DFT results

titanium disilicide (space group #70), nickel atoms randomly occupying titanium lattice sites, 2.9 defects per 100 lattice sites, i.e. 9% of the Ti sublattice
functional: DFT (PBEsol)
density: 4.26 g/cm³
volume change from the perfect crystal with as many sites (uncertain by 0.5 points or more): -0.9 %

solid Y(bipy)(hfac)3, ordered P21/c representation of a disordered molecular crystal, 8-formula-unit primitive cell, hypothetically packed as in the analogous Dy compound
functional: rev-vdW-DF2
density: 1.926 g/cm³
lattice constant along the unique axis: 18.723 Å

CuAl (space group #12), chlorine atoms randomly occupying copper lattice sites, 6.0 defects per 100 lattice sites, i.e. 12% of the Cu sublattice
functional: DFT (PBEsol)
remark: the lattice partly rebuilt itself on relaxing
density: 4.99 g/cm³
volume change from the perfect crystal with as many sites (uncertain by 0.5 points or more): 6.5 %

Al- and H-doped o-ZrO2 (Pca2₁), Al on 3.12% of cation sites and H on 1.56% of anion sites, zero stress, one Zr31AlO63H special quasirandom structure (SQS)
functional: r²SCAN+rVV10
density: 5.956 g/cm³
effective polar phonon frequency: 309 cm-1

Mo3Al (space group #223), randomly distributed O interstitials, 12.0 defects per 100 lattice sites
functional: DFT (PBEsol)
density: 8.42 g/cm³
volume change from the perfect crystal with as many sites (uncertain by 0.5 points or more): 7.5 %

solid Sc(C12H24N3)3 (C12H24N3 has SMILES CC(C)N=C([N-]C(C)C)N1CCCCC1), P-1 molecular solid, 2 f.u. in each primitive cell, hypothetical packing borrowed from the analogous cerium compound
functional: rev-vdW-DF2
density: 1.125 g/cm³

solid Fe(C6H8P)(C5H5) (C6H8P has SMILES PCc1cc[cH-]c1), molecular crystal, space group P21/c, 4 formula units per primitive cell
functional: rev-vdW-DF2
density: 1.522 g/cm³
lattice constant along the unique axis: 7.480 Å
lowest optical phonon wavenumber at Γ: 4 cm-1

solid Fe(C5Me5)(C11H11) (C11H11 has SMILES Cc1ccc(C)[c-]2cccc12), molecular crystal in the P21/c structure, primitive cell of 4 formula units
functional: rev-vdW-DF2
density: 1.354 g/cm³
lattice constant along the unique axis: 13.758 Å